First-principles data

c-elemental silicon, point defect Os_i, charge 0, spin 1, about Td symmetry, nucleus: Os with 10 Si at 2.45 to 2.72 Å, part of the defect and with the most spin / HSE06 / spin-up minus spin-down electron count in the atom's Voronoi cell 0.878 electrons / s-orbital spin population in the atom's PAW sphere 0.048 electrons / p-orbital spin population in the atom's PAW sphere 0.005 electrons / d-orbital spin population in the atom's PAW sphere 0.837 electrons / atomic f spin population ρ_f (PAW sphere) -0.003 electrons
monoclinic hafnium(IV) oxide (space group P2_1/c), N_O-Va_O complex, charge 0, spin 1/2, on the O site with 4 Hf at a mean 2.20 Å and the O site with 3 Hf at a mean 2.08 Å, about C1 symmetry, nucleus: Hf with 5 O at 2.07 to 2.17 Å and 1 N at 2.12 Å, 4.1 Å from the atom with the most spin / DD-PBE0 on HSE06 geometries / spin-up minus spin-down electron count in the atom's Voronoi cell 0.171 electrons